{"formula": "InGa₃P₂Sb₂", "sg": "R3m, No. 160", "case": "lattice parameters set to InGa₃As₂Sb₂ values", "xc": "DFT-LDA", "theoretical band gap [eV]": 0.00}
{"formula": "PbTi₂SnO₆", "sg": "Amm2, No. 38", "xc": "SevenNet-0 (machine-learned potential)", "formation energy [eV/atom]": -2.37}
{"formula": "Sc₂Bi₃Sb₃S₁₂", "sg": "R3, No. 146", "xc": "DFT-LDA", "formation energy [eV/atom]": -0.75}
{"formula": "MgLiCuSnS4", "sg": "I-4", "case": "+3% biaxial strain in the (001) plane", "xc": "SevenNet-l3i5 (machine-learned potential)", "volume [Å³/atom]": 22.3}
{"formula": "CrTiCN", "sg": "R3m, No. 160", "case": "under 7.5 GPa", "xc": "r²SCAN+SOC", "net magnetic moment [μB/atom]": 0.62}
{"formula": "LiAgPbSnS2Se2", "sg": "P1", "xc": "r²SCAN", "formation energy [eV/atom]": -0.65}
{"formula": "HfV₂S₂Se₄", "sg": "P3m1, No. 156", "xc": "r²SCAN+rVV10", "formation energy [eV/atom]": -1.14}
{"formula": "SrGeSeO₆", "sg": "P312, No. 149", "xc": "GW (G0W0@r²SCAN)", "theoretical smallest direct gap [eV]": 5.757}